Simulation summary

HSE06 on r2SCAN geometries run on amorphous InGaZnO4, O atom (bonded to 1 In, 2 Ga and 1 Zn; 2.76 Å from the defect) at an O vacancy (charge +2; the missing O was bonded to 2 In and 1 Zn; nearest metals Zn at 2.1 Å, In at 2.2 Å, In at 2.4 Å, Ga at 3.1 Å and Ga at 3.4 Å) (remark: such values missed their lab check; a learned potential made the glass) finished: ¹⁷O quadrupole coupling C_Q (eQV_zz/h) = 2.33 MHz
HSE06 on r2SCAN geometries run on In-Ga-Zn oxide (amorphous, 2:1:1 metal atomic ratio), O atom (bonded to 2 In and 2 Zn; 3.18 Å from the defect) at an O vacancy (charge 0; the missing O was bonded to 2 In and 2 Zn; nearest metals Zn at 1.6 Å, In at 1.9 Å, In at 2.2 Å, Zn at 2.4 Å and In at 3.5 Å) (remark: such values missed their lab check; a learned potential made the glass) finished: ¹⁷O quadrupole coupling C_Q (eQV_zz/h) = -1.90 MHz
LAK on r2SCAN geometries run on In-Ga-Zn oxide (amorphous, 1:2:1 metal atomic ratio), O atom (bonded to 1 In and 2 Ga at 1.83 to 2.08 Å), quenched structure 4, no defects (remark: such values missed their lab check; a learned potential made the glass) finished: ¹⁷O quadrupole coupling C_Q (eQV_zz/h) = 5.56 MHz
LAK on r2SCAN geometries run on In-Ga-Zn oxide (amorphous, 2:2:1 metal atomic ratio), O atom (bonded to 1 In, 2 Ga and 1 Zn; to 1 In and 2 Ga without the defect; 3.22 Å from the defect) at interstitial H (charge +1; as a hydroxyl; nearest metals Ga at 2.2 Å, Ga at 2.5 Å, Ga at 2.7 Å, In at 2.8 Å and Ga at 3.3 Å) (remark: such values missed their lab check; a learned potential made the glass) finished: ¹⁷O quadrupole coupling C_Q (eQV_zz/h) = 3.22 MHz